ωB97M-V//ωB97X-D3(BJ) run on the gas-phase dissociative ionization e⁻ + Pd(NH2)(hfac) → Pd(hfac) + NH2⁺ + 2 e⁻, hfac: hexafluoroacetylacetonato (remark: not checked against measurements) finished: 0 K thermochemical threshold energy = 13.05 eV
B2GP-PLYP-D3(BJ)//ωB97X-D3(BJ) run on the gas-phase dissociative electron attachment e⁻ + SbCl2(NHtBu) → SbCl(NHtBu) + Cl⁻ (remark: not checked against measurements) finished: 0 K thermochemical threshold energy = -0.04 eV
PBE0-D3(BJ)//ωB97X-D3(BJ) run on gas-phase dissociative ionization e⁻ + GaCl2(SMe) → GaCl2 + SMe⁺ (rearranged) + 2 e⁻ (remark: not checked against measurements) finished: 0 K thermochemical threshold energy = 11.20 eV
PBE0-D3(BJ)//ωB97X-D3(BJ) run on gas-phase ion-pair formation e⁻ + TeH(SMe) → TeH⁻ + SMe⁺ (rearranged) + e⁻ (remark: not checked against measurements) finished: 0 K thermochemical threshold energy = 8.10 eV